First-principles data

Compound, Case, Functional, Remark, Quadrupole coupling C_Q of ⁷¹Ga [MHz], Field-gradient asymmetry η
InGaZnO4 quenched into the amorphous state at 270 K ps⁻¹, "Ga atom (bonded to 4 O; 3.55 Å from the defect) at an O vacancy (charge 0; the missing O was bonded to 2 In and 1 Ga; nearest metals Ga at 1.6 Å, In at 1.7 Å, In at 2.5 Å, In at 3.5 Å and In at 3.5 Å)", r2SCAN, such values missed their lab check; a learned potential made the glass, 18.4, 0.69